Pd5InSe in P4/mmm, Sn substituting for In, 1 in 4 by SG4 => density of states N(E) averaged over approximately EF ± 0.4 eV 0.472 states/eV per atom
IrAl3 in No. 194, antimony atom occupying an iridium lattice site (Sb(Ir)), with 12.5% antimony by PBEsol => density of states N(E) averaged over approximately EF ± 0.4 eV 0.277 states/eV per atom
Au4In2Sb in P21/m, neutral In vacancy (6-fold site), 28-atom cell by r2SCAN => density of states N(E) averaged over approximately EF ± 0.4 eV 0.363 states/eV per atom
TiIrPt2 in No. 123 by TM => density of states N(E) averaged over approximately EF ± 0.4 eV 0.509 states/eV per atom